Computed values

first intermediate in the aqueous oxidation of the Si-H bond of Si(OH)-H on an edge of a ten-atom cage cut from silicon and capped with H, as on a (100) face (a cluster model of silicon) by H2O2 with HCl, 3 further explicit waters, etchant at 1 mol/L, its parts already together, multistep oxidation; at this point: adduct | B3LYP-D4/C-PCM | distance between the central Si and the leaving H: 1.474 Å
sixth transition state in the aqueous cleavage of the Si-H bond of SiH(NH2)2-H (a cluster model of hydrogen-rich nitride or polysilazane) by water, 3 further explicit waters, in pure water, associative path; at this point: H transfer | B3LYP-D4/C-PCM | distance between the central Si and the leaving H: 3.492 Å | absolute value of the imaginary frequency: 1268 cm^-1